Computed values

At the r2SCAN ΔSCF on HSE06 geometries level, a Si atom (bonded to 1 O at 1.67 Å and 3 Si at 2.36 to 2.57 Å; 1.4 Å from the defect's centre; 0.6 Å into the Si from the interface) at an O vacancy (charge 0; 0.5 Å into the amorphous SiO2 from the interface) in a stack of SiO2 on Si(001) (remark: atoms' shifts narrowly missed their lab check; one small model of the interface; the frozen core made Si's shifts 12% too large in test molecules) shows a Si 2p BE shift (zero at the mean line inside defect-free Si) of 1.32 eV.

According to HSE06 ΔSCF, a Si atom (bonded to 4 C at 1.88 to 1.91 Å; 4.7 Å from the defect's centre; 6.4 Å into the 4H-SiC from the interface at the C face (000-1) of 4H-SiC) at interstitial H (charge +1; 4.5 Å into the 4H-SiC from the interface at the Si face (0001) of 4H-SiC) in a stack of 4H-SiC with a nitrided SiO2 dielectric on its polar faces (remark: atoms' shifts narrowly missed their lab check; one small model of the interface; the frozen core made Si's shifts 12% too large in test molecules) has a Si 2p BE shift vs. the same atom without the defect of 0.31 eV.

According to HSE06 ΔSCF on r2SCAN geometries, the Au_Si-Si_i complex in diamond cubic Si in Fd-3m, no. 227 (charge -1, atom: Si with 1 Au at 2.29 Å and 3 Si at 2.32 Å, 2.3 Å from the defect) (remark: such values missed their lab check; one k-point can split like atoms by about 0.3 eV; the frozen core may make Si's shifts 10 to 20% too large) has a Si 2p XPS chemical shift relative to the defect-free host of -0.96 eV.

According to HSE06 ΔSCF, the mean line of the regular Si atoms inside the amorphous SiO2 on the channel's upper face in a stack of (110) silicon with HfO2 over an interlayer of SiO2 (remark: one small model of the interface; the frozen core made Si's shifts 12% too large in test molecules; includes this model's interface dipole) has a Si 2p core-electron binding energy shift (ΔCEBE), with the average inside the silicon set to zero of 3.37 eV.